First-principles data

According to PBEsol ΔSCF on r²SCAN+rVV10 geometries, a surface O atom (bonded to Si, and to Hf of the adsorbate; 0.1 Å above the adsorbate-free surface's top heavy atom) beside the adsorbed product of the step O-Hf(MeCp)2(OMe)* + H2O → O-Hf(MeCp)2(OH)* + MeOH (earlier: Hf(MeCp)2Me(OMe) binds at O-H and loses Me as CH4) on α-cristobalite SiO2(101) with 4.9 single silanols per nm² (coverage 0.61 per nm²) (remark: its lab check passed, but had no case like this; the product may have lower forms) has an E<sub>B</sub>(O 1s) (adsorbate-free surface E<sub>vac</sub> = 0, calibrated to one experimental line) of 536.55 eV and an O 1s core-level shift with respect to the substrate line of -1.39 eV.